Calculated properties

4H-SiC, carbon-site iron (FeC), 4H polytype, quasi-cubic (k) C site, charge +1, 1 unpaired electron, Fe relaxed off the site, like an interstitial beside a vacancy, no free-carrier scattering, 1e20 defects/cm³, 300 K, relaxation-time approximation / PBEsol (partly with r²SCAN force constants) + T-matrix and Boltzmann transport (remark: the same calculation in r2SCAN missed its lab check on dopants that give free carriers; the defect's scattering is probably a little low; leaves out scattering by the defect's spin or reorientation; may not be converged in the phonon mesh; from a small supercell, whose images affect the defect strongly) / phonon frequency (below which 50% of the heat is carried) 2.0 THz / phonon mean free path (below which 50% of the heat is carried) 1200 nm
dried amorphous SiO2, with strained, exposed Si and 1.4 free OH per nm², N atom (bonded to 2 C and Si, and to Si of the surface) of intact adsorbed SiH2(NEt2)2, coverage 0.69 per nm² / r²SCAN on r²SCAN+rVV10 geometries (remark: one small patch, and a learned potential made the glass; the surface is metastable, as it has a lower form; at best metastable, as a reacted form is lower) / Bader charge of N (ground state) -1.57 e / Bader charge of N (with the core hole, counting its charge) -1.37 e / adsorbate's gain of Bader electrons with the core hole (which overstates the charge transfer) 0.15
pristine ZrN(100) surface, etch step CH3F(g) → CH3 (on 1 Zr) + F (on 1 Zr) (CH3F breaking its C-F bond), 1.36 nm² surface cell / rev-vdW-DF2//r²SCAN+rVV10 (remark: not checked against measurements) / activation barrier (from the adsorbed state) 0.39 eV / transition-state energy (relative to the separated reactants) -0.06 eV / reverse barrier 2.95 eV
bare (0001)-oriented ruthenium surface, C atom (bonded to 2 H, N and C) of intact adsorbed HNEtMe, adsorbate coverage of 0.99 per nm² / RPBE ΔSCF on r²SCAN+rVV10 geometries (remark: its lab check passed, but had no case like this) / core-level C 1s binding energy (from the Fermi level, calibrated to one measured line) 285.72 eV
Pr-doped orthorhombic Pbcn HfO$_{2}$ with 6.25% of cation sites doped and charge-compensating O vacancies on 1.56% of O sites, no applied stress, one SQS realization with cell contents Hf$_{30}$Pr$_{2}$O$_{63}$ / r²SCAN+rVV10 / volume per cation site 36.53 Å³
amorphous Ga2O3, O atom (bonded to 4 Ga; to 3 Ga without the defect; 1.74 Å from the defect) at an O vacancy (charge +2; the missing O was bonded to 3 Ga; nearest metals Ga at 1.8 Å, Ga at 2.1 Å, Ga at 2.4 Å, Ga at 2.8 Å and Ga at 3.3 Å) / LAK on r²SCAN geometries (remark: such values missed their lab check; a learned potential made the glass; the structure isn't a minimum in HSE06; includes a lasting rearrangement of the glass) / quadrupole coupling C_Q of ¹⁷O 3.18 MHz
pristine AlN(10$\bar{1}$0), surface N atom (bonded to 3 Al, and to Zr of the adsorbate; 0.1 Å above the adsorbate-free surface's top heavy atom) beside reacted ZrCp(NMe2)3 (split into C9H17N2Zr (on Al and N) and C2H6N (on Al)), adsorbate coverage of 0.59 per nm² / r²SCAN+rVV10 (remark: other products may be lower) / shortest bond length N-Al 1.83 Å / longest bond length N-Al 1.95 Å / bond length N-Zr (to the adsorbate) 2.28 Å
amorphous HfO2 with 6.7 OH per nm², then modified (added HCl: 5.0 per nm²), recoil ejection of HfCl2 from the surface, single-trajectory MD, 7.127 eV recoil of the whole HfCl$_{2}$ group along the outward surface normal, 4 Hf-O and 1 Hf-Cl bonds to the surface, Hf 1.85 Å below the highest atom, 1.19 nm² cell, 0 K / r²SCAN molecular dynamics (remark: may be off, as the trajectory didn't conserve energy well; a learned potential made the glass) / angle of its flight from the normal (as the HfCl3(OH) comes clear) 42 degrees / kinetic energy of its lateral motion (as the HfCl3(OH) comes clear) 0.33 eV / kinetic energy of its rotation and vibration (as the HfCl3(OH) comes clear) 0.36 eV / kinetic energy of the slab (as the HfCl3(OH) comes clear) 1.38 eV / largest displacement in the slab (as the HfCl3(OH) comes clear) 2.43 Å
surface reaction IrF$_{6}$(ads) → IrF$_{5}$(ads) + F(ads) on Al/Ir-terminated IrAl(110) initially covered with 7.8 H adatoms per nm², surface cell area 1.02 nm² / RPBE//rev-vdW-DF2 (remark: the layer rearranges into a higher form than its reference, and a lower one may exist; the clean surface's value is doubtful) / energy of the transition state less that on the clean surface, both relative to the gas -0.11 eV
rhombohedral BaTiO3 (space group R3m), Bi on Ba's site / DD-RSH-CAM / zero phonon line (hole capture at charge 0) 3.69 eV / relaxation energy (hole capture at charge 0) 1.05 eV / mean phonon energy (hole capture at charge 0) 84 meV / lower bound on the Huang Rhys factor (hole capture at charge 0) 12.6 / classical barrier to nonradiative capture (hole capture at charge 0) 1.65 eV / emission peak if radiative (hole capture at charge 0) 2.64 eV
H-terminated Si(110) (apart from the reaction site), band of the bend of SiH bonded to three Si (4 modes per cell) beside the reacting site before the step Ge2H6(g) → GeH3* + GeH3* (at two bonded surface atoms (bare Si and bare Ge)), cell area 1.3 nm² / PBEsol / harmonic wavenumber (intensity-weighted mean) 589 cm-1
gaseous CH3CHF, name: 1-fluoroethyl radical / binary-encounter-Bethe (BEB) theory on G0W0 levels//ωB97X-D3(BJ) (remark: not checked against measurements) / electron-impact ionization rate coefficient (Maxwellian electrons, kT = 2 eV) 1.3e-16 m³/s / electron-impact ionization rate coefficient (Maxwellian electrons, kT = 3 eV) 9.6e-16 m³/s / electron-impact ionization rate coefficient (Maxwellian electrons, kT = 5 eV) 6.4e-15 m³/s / electron-impact ionization rate coefficient (Maxwellian electrons, kT = 10 eV) 3.7e-14 m³/s